Compound & System & Theory & Remark & Activation barrier relative to the start of the reaction pathway [eV] & Relative energy of the transition state (zero = separated reactants) [eV] \\
\hline
α-phase Al$_2$O$_3$(0001) surface after hydroxylation, with an areal density of bridging OH of 15.3 nm⁻² & reaction O-H* + VOCl3 → O-VOCl2* + HCl (first ligand exchange), 1.37 nm² cell & HSE06-D3(BJ)//r2SCAN+rVV10 & r2SCAN+rVV10 missed its lab check on barriers; a higher saddle may lie on the way; the saddle covers only a later part of the step & 0.31 & -0.83 \\